Simulation summary

tetragonal Ag2 Ge1 Hg1 Te4 [I-4]; r²SCAN+rVV10; modulus of elasticity in shear 14 GPa; modulus of elasticity in tension 37 GPa
trigonal Ba1 Ni1 O6 Te1 [P312]; r²SCAN+U; modulus of elasticity in shear 48 GPa; modulus of elasticity in tension 124 GPa
Sm3CuSiS7 [P63]; r²SCAN+rVV10; modulus of elasticity in shear 42 GPa; modulus of elasticity in tension 106 GPa
orthorhombic Cu1 Na1 S3 Zr1 [Cmcm]; r2SCAN meta-GGA; modulus of elasticity in shear 19 GPa; modulus of elasticity in tension 49 GPa
cubic O1 Ti3 Zn2 [P4132]; r2SCAN meta-GGA; modulus of elasticity in shear 102 GPa; modulus of elasticity in tension 249 GPa
triclinic Ag2 Cd1 Ga2 S8 Zn3 [P1]; r²SCAN+rVV10; modulus of elasticity in shear 25 GPa; modulus of elasticity in tension 66 GPa
monoclinic Nb2 O13 Se4 [Pc]; r2SCAN meta-GGA; modulus of elasticity in shear 24 GPa; modulus of elasticity in tension 58 GPa
Mg3RuO6 [R-3]; r2SCAN meta-GGA; modulus of elasticity in shear 63 GPa; modulus of elasticity in tension 165 GPa
Heusler Co2MnSi [Fm-3m]; r2SCAN meta-GGA; modulus of elasticity in shear 129 GPa; modulus of elasticity in tension 328 GPa
Y3Ni6Zn5 [Immm]; r2SCAN meta-GGA; modulus of elasticity in shear 40 GPa; modulus of elasticity in tension 107 GPa
tetragonal Hf1 O6 Si2 [P42/mnm]; r2SCAN meta-GGA; modulus of elasticity in shear 158 GPa; modulus of elasticity in tension 396 GPa
rhombohedral Ba1 Bi2 Pb2 [R-3m]; r²SCAN+rVV10; modulus of elasticity in shear 18 GPa; modulus of elasticity in tension 44 GPa
orthorhombic perovskite ScVO3; r²SCAN+U; modulus of elasticity in shear 82 GPa; modulus of elasticity in tension 217 GPa
monoclinic Al2 Ca3 P4 [C2/c]; r2SCAN meta-GGA; modulus of elasticity in shear 39 GPa; modulus of elasticity in tension 98 GPa
A15 Mo3Ir; r2SCAN meta-GGA; modulus of elasticity in shear 118 GPa; modulus of elasticity in tension 313 GPa
orthorhombic Co1 Mn6 Ru1 [Cmmm]; r2SCAN meta-GGA; modulus of elasticity in shear 76 GPa; modulus of elasticity in tension 187 GPa